DFT results

crystal  symmetry  case  theory  remark  result  experimental value
the aqueous cleavage of the Si-N bond of Si(NH2)2F-NH2 (a cluster model of silicon nitride) by acid hydrolysis with H3O⁺  -  3 further explicit waters, etchant at 1 mol/L, associative path  PBE0-D3(BJ)/SMD//B3LYP-D4  this method missed its lab check; the vibrations don't confirm a saddle  Gibbs energy change from the isolated reactants to the fourth transition state (silicon–oxygen bond formation) at 25 °C -38.1 kJ/mol  -
gaseous InMe(iBu)  -  name: isobutyl(methyl)indium  binary-encounter-Bethe (BEB) theory on Hartree-Fock orbitals with an ωB97M-V threshold  not checked against measurements  maximum total ionisation cross section by electron impact 18.3 Å²; incident electron energy at maximum ionization cross section 72 eV  -
Pd2Si  P-62m  (10-11) surface, outer planes as cut: Pd/Pd/Pd/Si at depths of 0.0/0.3/0.8/1.0 Å  rev-vdW-DF2  not checked against measurements  work function φ 4.81 eV  Pd2Si (P-62m): work function 5.1 eV
gas-phase dissociative electron attachment e⁻ + Ga(acac)3 → Ga(acac)2⁻ (rearranged) + acac  -  acac: acetylacetonato  PBE0-D3(BJ)//ωB97X-D3(BJ)  not checked against measurements  thermochemical threshold E_th(0 K) 2.32 eV  -
aqueous complexation reaction [Zn(NH3)(H2O)5]2+ + NH3 = [Zn(NH3)2(H2O)4]2+ + H2O  -  -  r2SCAN-D4/SMD//B3LYP-D4 with no outer waters  the same calculation in ωB97M-V/SMD missed its lab check; the method's mean absolute error on like measurements is 8.8 log units  decadic logarithm of the complexation constant at 25 °C 4.1  -
OH⁻ formation from gaseous As(OH)2 by electron-induced ion-pair dissociation, leaving As(OH)⁺  -  -  ωB97M-V//ωB97X-D3(BJ)  not checked against measurements  thermochemical threshold E_th(0 K) 10.16 eV  -
monolayer MoS2, after replacing 5.7 S per nm² by Cl  -  removal of one surface atom as MoCl5(g), 1.40 nm² cell  r2SCAN+rVV10  not checked against measurements; a rebuilt layer, which a real surface needn't reach; an upper bound  energy of removal at the most favourable site found, using surface ligands where any are needed 12.15 eV  -
gas-phase ligand exchange Mo(CH2CHCH2)Cp(CO)2 + SiH2Cl2 → MoCpCl(CO)2 + SiH2ClCH2CHCH2  -  -  ωB97M-V//ωB97X-D3(BJ)  not checked against measurements  Δ_rH(298 K) 99.9 kJ/mol; molar Gibbs energy change on reaction at 100 °C and a pressure of 1 bar 83.7 kJ/mol; molar Gibbs energy change on reaction at 200 °C and a pressure of 1 bar 80.1 kJ/mol; molar Gibbs energy change on reaction at 300 °C and a pressure of 1 bar 76.7 kJ/mol; molar Gibbs energy change on reaction at 400 °C and a pressure of 1 bar 73.4 kJ/mol  -
amorphous HfO2 with 6.7×10¹⁴ F atoms/cm²  -  reaction HfH3* + F* → Hf vacancy + HfH3F(g) at a top Hf atom (originally bonded to 5 F and 1 O), 1.19 nm² surface cell  ωB97M-V//r2SCAN+rVV10  not checked against measurements; one patch of a glass that a learned potential made; the surface is metastable, as it has a lower form  energy change on desorption of the etch product 4.92 eV  -
tetragonal (P42/nmc) HfO2 with Y on 6.25% of the cation sites, Ce on 3.12% of the cation sites and compensating vacancies on 1.56% of the O sites  -  stress-free, one quasi-random Hf29Y2CeO63 cell  DFT (PBEsol)  the same calculation in r2SCAN+rVV10 missed its lab check  ΔE relative to the polar Pca2_1 phase 30.2 meV per formula unit  -
alpha-aluminium oxide  -  iron interstitial, charge +3, spin 1/2, about Ci symmetry, nucleus: O with 1 Fe at 1.89 Å and 4 Al at 1.90 to 2.14 Å, 1.89 Å from the atom with the most spin, mean of 2 alike  PBEsol on HSE06 geometries  the sign means little, as η is near 1  ¹⁷O C_Q -3.17 MHz  -
elementary step Mo(HF)(NH)F3* → Mo(NH)F3* + HF* on the Mo/N termination of β-Mo2N(001)  -  -  harmonic transition-state theory on optB88-vdW//rev-vdW-DF2  the same calculation in rev-vdW-DF2 missed its lab check on barriers  lg(k_fwd/s⁻¹) at 200 °C 11.5; lg(k_fwd/s⁻¹) at 300 °C 11.7; lg(k_fwd/s⁻¹) at 400 °C 11.8; log₁₀(k_−1/s⁻¹), reverse step, per site with θ = 1 for each reacting adsorbate, T = 300 °C 10.5  -
gaseous FeF(CO)2  -  name: dicarbonylfluoroiron  r2SCAN-D4//ωB97X-D3(BJ)  not checked against measurements  VDE (anion) 2.65 eV  -
Cu solute at the Σ7(321)[-111] STGB of fcc Al  -  1.19 nm² per solute atom  DFT (r2SCAN)  only its sign was checked against measurements  Rice-Wang ΔW_sep per solute, most favorable free-surface site on either side of the fracture (< 0 embrittling) 0.30 eV; segregation-induced change in ideal work of fracture per unit area, solute at its most stable site on either fracture surface 0.04 J/m²  -
tetragonal P42/nmc ZrO2 with Ba and Ta substituting 3.12% and 6.25% of the cations, respectively  -  zero pressure, one Zr29Ta2BaO64 SQS  r2SCAN+rVV10  -  V per cation 34.21 Å3  -
ZnO in the wurtzite structure  -  (0001)-oriented film, +1% biaxial strain  r2SCAN+rVV10  -  crystallographic density 5.720 g cm⁻³; ω_eff,⊥ of the polar phonons (⊥ c) 399 cm⁻¹; ω_eff,∥ of the polar phonons (∥ c) 370 cm⁻¹  -